optB88-vdW on rev-vdW-DF2 geometries predicts that an ordered monolayer of the carboxylic acid C9H18O2 (R-COOH → RCOO* + ½ H2, R = octyl) on Cu(110) (clean surface) (4.46 molecules/nm², 2 per cell) (remark: this kind of calculation missed its lab check; such changes were mostly too negative; noisy by about 0.05 eV; a thicker slab binds a little more weakly) has a change in work function on coating of -0.30 eV.
HSE06 ΔSCF on r²SCAN+rVV10 geometries gives a C atom (bonded to H and C, and to O of the surface) of intact adsorbed C2H2 on clean (0001) face of Al$_{2}$O$_{3}$ in the alpha phase (surface concentration Γ = 0.73 nm⁻²) (remark: not checked against measurements) a core-level C 1s binding-energy shift (relative to C bonded to H and C in gaseous C2H2) of -0.75 eV.
DD-r²SCAN gives a substitutional Mn impurity at the B site ($\mathrm{Mn_{B}}$) in zinc-blende BAs (energetically preferred configuration in each charge state) (remark: not checked against measurements) a transition level above valence band (0/-1) of 0.56 eV, a pressure coefficient of the transition level's height above the valence band (0/-1) of 7 meV/GPa and a pressure coefficient of the transition level's depth below the conduction band (0/-1) of -13 meV/GPa.
HSE06 (partly with r²SCAN force constants) + T-matrix and Boltzmann transport predicts that As on Zn's site in ZnTe (F-43m) (charge +1, no free-carrier scattering, 1e20 defects/cm³) (remark: the same calculation in r2SCAN missed its lab check on dopants that give free carriers; the defect's scattering is probably a little low; from a small supercell, whose images affect the defect strongly) has a reduction of the lattice thermal conductivity at 300 K of 54 % and an added thermal resistivity at 300 K of 66 m K/kW.
r2SCAN meta-GGA gives an O atom (bonded to 1 In and 2 Ga; 3.19 Å from the defect) at an O vacancy holding two H (charge +2; as one H on metal and a hydroxyl; the missing O was bonded to 2 In and 2 Ga; nearest metals Ga at 1.9 Å, Ga at 2.4 Å, In at 2.5 Å, In at 3.0 Å and In at 3.4 Å) in amorphous In-Ga-Zn-O (In:Ga:Zn = 2:3:1) (remark: not checked against measurements; a learned potential made the glass; without the cell's charged background, about 0.2 eV higher per unit of positive charge; with the core hole its sign may differ) an initial-state O 1s binding-energy shift (relative to its element's mean in the defect-free film) of 0.40 eV and an initial-state O 1s binding-energy shift (relative to the same atom without the defect) of 0.20 eV.
RPBE//rev-vdW-DF2 predicts that the reaction Ru(CH2CHCH2)2(cod)* → Ru(CH2CHCH2)2* + cod* on Ru(0001) precovered with 1.9 CH2CHCH2 per nm² (1.59 nm² cell, cod: 1,5-cyclooctadiene) (remark: DFT didn't follow the whole path; the saddle is mainly another motion than the bond's breaking) has an energy of the transition state relative to the gas-phase reactant of 3.32 eV.
r2SCAN meta-GGA predicts that an O atom (bonded to 2 In, 1 Ga and 1 Zn; 2.87 Å from the defect) at an O vacancy with one H 2.1 Å away (charge -1; as H on metal; the missing O was bonded to 1 Ga and 3 Zn; the metals nearest to the vacant site are Ga at 1.5 Å, Zn at 1.7 Å, Zn at 1.8 Å, Zn at 2.0 Å and Zn at 3.3 Å) in amorphous In-Ga-Zn-O (In:Ga:Zn = 1:1:2) (remark: such values missed their lab check; a learned potential made the glass; it may ionize in a larger cell; metals trap two of the electrons, and in HSE06 such forms are almost never as stable as charge +1) has a quadrupole coupling C_Q of ¹⁷O of 2.59 MHz and a field-gradient asymmetry η of 0.76.
RPBE//rev-vdW-DF2 predicts that the reaction Mo(CH2CHCH2)Cp(CO)2* + H* → Mo(CH2CHCH2)(CO)2* + CpH* on Mo(111) (remark: the path may rise further; the barrier may be far too high, as the path may not begin at the reactant's lowest pose; only an estimate, as no saddle converged) has an activation barrier from the separately adsorbed reactants of 1.59 eV.
HSE06 hybrid DFT gives a Ga dangling bond (backed by two As and one O) with added NH2 near the interface of Al2O3 on cation-terminated In0.5Ga0.5As(001) (0.4 Å below interface 1 on the In$_{0.5}$Ga$_{0.5}$As side, top Al$_{2}$O$_{3}$/cation-terminated In$_{0.5}$Ga$_{0.5}$As(001) interface) (remark: one site in one model; the site was built around H, so may be tight; a lower structure may be missing; not checked against measurements) a passivation reaction energy (negative if exothermic) exchanging atoms with N2 molecules and H2 molecules (Fermi level at mid-gap of In0.5Ga0.5As) of -1.21 eV and a passivation reaction energy (negative if exothermic) from NH3, releasing 1/2 H2 (Fermi level at mid-gap of In0.5Ga0.5As) of -0.10 eV.
optB88-vdW on rev-vdW-DF2 geometries gives an ordered monolayer of the alcohol C4H10O (R-OH → RO* + H*, R = butyl, H* on a surface anion) on bare hexagonal La2O3(0001) (remark: not checked against measurements; a small difference, which magnifies errors; at one density or more, includes a rearrangement of the surface) a reaction energy per added molecule (on going from 2.99 to 3.74 per nm², negative if favourable) of -1.8 eV and a reaction energy per added molecule (on going from 3.74 to 4.99 per nm², negative if favourable) of -1.5 eV.
r2SCAN meta-GGA predicts that Ge migration by the vacancy mechanism in ZrN (Fm-3m) (on N's site, paired with a vacancy of N, rich limits set by the pure elements or spontaneous vacancies, ignoring other compounds) (remark: this method missed its lab check; diffusion in real samples may be far faster) has an activation energy of diffusion with equilibrium vacancies (Zr-rich) of 3.25 eV and an activation energy of diffusion with equilibrium vacancies (N-rich) of 5.46 eV.
HSE06 on r²SCAN geometries predicts that a Ga atom (bonded to 4 O and 1 H; to 4 O without the defect; 2.01 Å from the defect) at an O vacancy holding one H (charge -1; as H on metal; the missing O was bonded to 3 Ga; nearest metals Ga at 1.5 Å, Ga at 1.7 Å, Ga at 2.0 Å, Ga at 3.1 Å and Ga at 3.3 Å) in Ga$_{2}$O$_{3}$ with an amorphous structure (remark: such values missed their lab check; a learned potential made the glass; metals trap two of the electrons) has a quadrupole coupling C_Q of ⁷¹Ga of 27.3 MHz.
transition-state theory on r²SCAN+rVV10 predicts that the reaction Si-C + HBr → Si-Br + H-C of one molecule with one Si-C bond in Si$_{40}$C$_{44}$H$_{60}$ model of a-SiC:H at 42 at% H (for cleavage of one typical Si–C bond of length 1.92 Å, Si center bound to 4 C, departing C bound to 2 H and 2 Si, angles at C of 103°, 109° and 120° to the bond) (remark: not checked against measurements; the glass is a bond-switching model; other bonds change too; the highest of 2 saddles; a higher saddle may lie on the way; no tunnelling or back reaction) has a log10 of the prefactor in s⁻¹ (including the zero-point term, 900 °C) of 13.3.
ωB97X-D3(BJ) predicts that the gas-phase product complex Sb(N(CH$_{3}$)$_{2}$)2I·HN(CH$_{3}$)$_{2}$ from the protonolysis Sb(N(CH$_{3}$)$_{2}$)3 + HI (singlet spin state) has a Sb-N distance (bond that the reaction breaks) of 2.78 Å, a Sb-N Mayer bond order (bond that the reaction breaks) of 0.12, a H-I distance (bond that the reaction breaks) of 3.60 Å, a H-I Mayer bond order (bond that the reaction breaks) of 0.00, a Sb-I distance (bond that the reaction forms) of 2.73 Å and a Sb-I Mayer bond order (bond that the reaction forms) of 0.95.
rev-vdW-DF2 gives Cu(hfac)(cod) adsorbed on Al/Cu-terminated η2-CuAl(001) (axes b < c < a) (cod: 1,5-cyclooctadiene, hfac: hexafluoroacetylacetonate) (remark: an adsorbed state has a lower form, perhaps behind a barrier; some starts fell apart, so it may be short-lived) a zero-point energy change on adsorption of -0.03 eV, a net Bader charge on the adsorbate of -1.80 e, a work function change on adsorption (one adsorbate per 1.48 nm²) of -0.19 eV and a highest harmonic wavenumber of the adsorbate of 3098 cm-1.
HSE06 hybrid DFT predicts that a substitutional Ge impurity at the Zr site neighboring a substitutional Ge impurity at the Zr site ($\mathrm{Ge_{Zr}}$–$\mathrm{Ge_{Zr}}$) in baddeleyite (ZrO$_{2}$) (charge -1, spin 1/2, about C1 symmetry, nucleus: O with 3 Zr at 2.13 to 2.18 Å, 2.54 Å from the atom with the most spin) (remark: this charge is never the stable one) has a principal ¹⁷O hyperfine value (smallest in size) of -59.8 MHz, a principal ¹⁷O hyperfine value (middle in size) of -60.1 MHz, a principal ¹⁷O hyperfine value (largest in size) of -98.3 MHz and a core-polarization part of the isotropic ¹⁷O hyperfine coupling of 9.88 MHz.